DFT results

crystal; symmetry; system; method; remark; result; measured
FOSc; Fddd; -; GW (G0W0@r2SCAN); -; calculated energy gap 7.78 eV; -
AlCuS₂; Pmc2₁; -; HSE06+D3; -; enthalpy of formation -0.95 eV atom⁻¹; -
Ba3Pb5; Cmcm; (110) surface; DFT (PBE); -; surface energy 0.38 J m-2; -
layer of wurtzite-phase GaN 40 micrometres thick containing 2 × 10¹⁵ dopants per cubic centimetre; -; -; PBE electron-phonon scattering with PBE bands corrected to HSE06, in an energy-diffusion equation; -; electron drift velocity at breakdown 1.15 10⁷ cm/s; -
TaC/HfO₂/SiO₂ (t_HfO₂ = 2.5 nm, t_SiO₂ = 0.5 nm, O plane with 3 N, contact plane with 4 V); -; -; PBEsol interface line-up with HSE06 oxide band edges; -; effective WF 4.37 eV; -
Al₁₂W; Im3̄; -; r2SCAN meta-GGA; -; "ρ_calc 3.94 g/cm3; ΔE vs. competing phases 17 meV atom⁻¹; cohesive energy of the solid 3.99 eV atom⁻¹; DOS(EF) 0.27 per eV per atom"; density = 3.869 g/cm³ (X-ray)
Ge_(1−x)Si_x (x = 25%) doped with 10^20.37 cm⁻³ In and grown at 425 °C; -; -; HSE (25% exact exchange in Si, 33% in Ge); -; acceptor ionization energy 0.0487 eV; -
C₄Mg₂N₂Zr₅; R3̄m; -; r2SCAN meta-GGA; -; volume 13.5 Å³ per atom; -
Zr2PbP; R-3m; -; r2SCAN+rVV10; -; volume 21.8 Å³ per atom; -
hafnon (HfO₄Si); -; -; r2SCAN meta-GGA; -; net magnetization 0.00 Bohr magnetons per atom; -
threefold vacancy beside La in HfO2 at Δμ(O) = −2 eV; -; -; VASP (PBEsol, Makov-Payne); -; "trap depth Et for the first electron 1.32 eV; relaxation energy E_rel of the first electron 0.913 eV; effective U 0.837 eV; E_binding 1.05 eV"; -
Y2GeI2; P3m1; -; r2SCAN+rVV10; -; net magnetization 0.00 Bohr magnetons per atom; -
BaSr2PdO5; Immm; -; r2SCAN meta-GGA; -; "elongation of the equilibrium crystal habit 1.08; flatness of the equilibrium crystal shape 1.28; largest {hkl} Wulff area fraction 42 %; surface energy weighted by Wulff facet area fractions 0.97 J m-2; ΔEf (5 nm particle) -2.129 eV atom⁻¹; particle sphericity from the Wulff construction 0.92"; -
Cu₂O:Li ([Li] = 10^17 cm⁻³, growth temperature 600 °C, anion share 0.65); -; -; HSE06 defect energies in mass-action equilibrium; an upper limit; log10 of the compensating charge density in e/cm³ 12; -
CsPd₄Sb₄(001) slab; P2/m; different surface termination; r2SCAN+rVV10; -; surface energy 0.25 J m-2; -
Pt3Cu/Pd/Ru(0001); -; -; our DFT code (PBE); -; "d-band centroid -2.14 eV; E_exch with layer 2 (minimum) -0.17 eV; OH adsorption energy relative to the scaling line 0.31 eV; ORR overpotential 0.741 V"; -